Task: estimate the BEEF-vdW against the same mixture result for Y2Pt3Zn (P6_3/mmc, hexagonal) (compare: mixture).
Answer: BEEF-vdW energy relative to the mixture of competing phases 48 meV per atom

Q: What does BEEF-vdW against the same mixture give for LiCaYF6 (P3, trigonal) (compare: mixture)?
A: The BEEF-vdW energy relative to the mixture of competing phases is 57 meV per atom.

Q: What does BEEF-vdW against the same mixture give for KCu4S3 (P4/mmm, tetragonal) (compare: mixture)?
A: The BEEF-vdW energy relative to the mixture of competing phases is 35 meV per atom.

Task: estimate the BEEF-vdW against the same mixture result for BiMg2AlO6 (R3, rhombohedral) (compare: mixture).
Answer: BEEF-vdW energy relative to the mixture of competing phases 61 meV per atom

Task: estimate the BEEF-vdW against the same mixture result for IF3 (Pnma, orthorhombic) (compare: mixture).
Answer: BEEF-vdW energy relative to the mixture of competing phases 88 meV per atom

Q: What does BEEF-vdW against the same mixture give for LaBi2 (C2/m, monoclinic) (compare: mixture)?
A: The BEEF-vdW energy relative to the mixture of competing phases is -24 meV per atom.

Q: What does BEEF-vdW against the same mixture give for hexagonal Mg3BN3 (compare: mixture)?
A: The BEEF-vdW energy relative to the mixture of competing phases is -12 meV per atom.

Task: estimate the BEEF-vdW against the same mixture result for Ni6BP2 (P-62m) (compare: mixture).
Answer: BEEF-vdW energy relative to the mixture of competing phases -37 meV per atom

Q: What does BEEF-vdW against the same mixture give for YB2C (Pbam) (compare: mixture)?
A: The BEEF-vdW energy relative to the mixture of competing phases is -15 meV per atom.

Task: estimate the BEEF-vdW against the same mixture result for Ti2Ta3C3N2 (I4/mmm) (compare: mixture).
Answer: BEEF-vdW energy relative to the mixture of competing phases 34 meV per atom

Q: What does BEEF-vdW against the same mixture give for CsK2P (Fm-3m, cubic) (compare: mixture)?
A: The BEEF-vdW energy relative to the mixture of competing phases is 45 meV per atom.

Task: estimate the BEEF-vdW against the same mixture result for Mn5Si3-type Zr5Si3 (P6_3/mcm, hexagonal) (compare: mixture).
Answer: BEEF-vdW energy relative to the mixture of competing phases 30 meV per atom